[r2SCAN+rVV10] fluorinated monoclinic HfO2(-111), with 18.3 F per nm², surface F atom (bonded to 2 Hf; 3.3 Å below the adsorbate-free surface's top heavy atom) beside adsorbed atomic O, coverage 0.76 per nm² (remark: the surface is metastable, as it has a lower form; a bond of the surface opens): shortest F–Hf bond length = 2.06 Å, max. F-Hf bond distance = 2.12 Å